bare Cu(110), surface Cu atom (bonded to H and 7 Cu; level with the adsorbate-free surface's top heavy atom; one of 2 alike) beside the adsorbed product of the step H2O → OH* + H* (H2O dissociates at a bond to H), coverage 0.93 per nm² by PBEsol ΔSCF on r2SCAN+rVV10 geometries (remark: the product may have lower forms) => core-level Cu 2p3/2 binding energy (from the Fermi level, calibrated to one measured line) 932.60 eV, core-level Cu 2p3/2 binding-energy shift (relative to the substrate's own line) -0.21 eV